Computed values

We ran HSE on Ti(i) in baddeleyite-type HfO2 (net magnetization 1 μB (q = +1), 0 μB (q = 0)) (remark: the spin is unsure; such barriers missed their lab check, and real ones can be far lower) and found that its classical electron trapping barrier from configuration-coordinate potential energy curves, defect charge +1 before capture is 0.00 eV and its ΔEb for e⁻ capture (Marcus), initial charge state +1 is 0.00 eV.